Calculated properties

Compound	Space group	System	Method	Result
rock-salt strontium oxide	Fm-3m, no. 225	(110) surface plane, 5.4 Å thin film	SevenNet-0+D3(BJ) (machine-learned potential)	surface energy 1.5 J/m2
layered hexagonal AlN	P63/mmc	neutral N vacancy, 48-atom cell, Al-rich	DFT (PBE)	formation energy 2.8 eV